Simulation summary

ωB97M-V/SMD//B3LYP-D4 with no outer waters predicts that [Cr(SO4)(OH)(H2O)4](aq) (octahedral, quartet, ligand bound by 1 sulfuryl O; ligand, in any protonation state: sulfate) has an IAO partial charge of Cr of 1.53 e, a SO4 ligand charge (IAO) of -1.52 e, an IAO fragment charge of the hydroxido ligand of -0.56 e, an average IAO charge per water ligand of 0.14 e, a net atomic charge of the most positive H from IAO population analysis of 0.445 e and an unpaired spin population on the Cr atom of 2.90. ωB97M-V/SMD//B3LYP-D4 with no outer waters predicts that [Cr(HSO4)(H2O)5]²⁺ in aqueous solution (octahedral, quartet, ligand bound by 1 sulfuryl O, protonated at sulfuryl O; ligand, in any protonation state: sulfate) has an IAO partial charge of Cr of 1.60 e, an intrinsic atomic orbital charge on the hydrogen sulfate ligand of -0.68 e, an average IAO charge per water ligand of 0.22 e, a net atomic charge of the most positive H from IAO population analysis of 0.459 e and an unpaired spin population on the Cr atom of 2.93.